According to HSE, Ta3HfO8 (space group Cmmm, #65) has a calculated band-gap energy of 0.00 eV.

At the HSE level, InGaB2As4 (space group P1) (+0.75% biaxial strain in the (001) plane) shows a calculated band-gap energy of 0.86 eV.

At the r²SCAN+rVV10 level, C5H13Cl3N2Zn (space group P21) (at 6 GPa) shows a calculated band-gap energy of 5.97 eV.

According to HSE06+D3, C2H4N2Se2 (space group P21/c, #14) has a calculated band-gap energy of 2.64 eV.

At the revTPSS level, BaCa2CuSi2O8 (space group P-3m1, #164) shows a calculated band-gap energy of 0.00 eV.

At the optPBE-vdW level, MnFe5Pt2 (space group I4/mmm, #139) shows a calculated band-gap energy of 0.00 eV.

According to HSE, CoNiAl2 (space group P21/m, #11) has a calculated band-gap energy of 0.00 eV.

At the PBEsol+DMFT level, FeRh4AuGa2 (space group P4/mmm) (-1.5% biaxial strain in the (001) plane) shows a calculated band-gap energy of 0.00 eV.

At the GGA-PBEsol level, Ta2Ni12AlGa (space group I4/mmm) shows a calculated band-gap energy of 0.00 eV.

According to LDA, AgCu (space group R-3m, #166) (uniaxially strained by +1.5% along [0001]) has a calculated band-gap energy of 0.00 eV.

According to GGA-PBEsol, Ag3PrBi2 (space group P-3m1) has a calculated band-gap energy of 0.00 eV.

At the HSE level, Co4Fe3Ni (space group P-4m2, #115) (at p = 12 GPa) shows a calculated band-gap energy of 0.00 eV.